optB88-vdW//rev-vdW-DF2 run on the reaction RuO(PhEt)* → RuO* + PhEt* on Ru(0001), PhEt: ethylbenzene (remark: the same calculation in rev-vdW-DF2 missed its lab check; DFT didn't follow the whole path; an earlier saddle may be higher) finished: activation energy from the adsorbed reactant = 0.77 eV
RPBE//rev-vdW-DF2 run on loss of one H atom from adsorbed MoHO2Br to the Mo(110) surface, leaving MoO2Br* and H* finished: activation energy from the adsorbed reactant = 0.42 eV
RPBE//rev-vdW-DF2 run on loss of one O atom from adsorbed CF2O to the Cu(111) surface, leaving CF2* and O* finished: activation energy from the adsorbed reactant = 2.10 eV, apparent activation energy relative to the gas-phase reactant = 2.20 eV
RPBE//rev-vdW-DF2 run on dissociation of adsorbed CH3CCH3 into adsorbed CH3CCH2 and H on Si/Ti-terminated C54 TiSi2(131) (a < b < c setting) finished: activation energy from the adsorbed reactant = 0.48 eV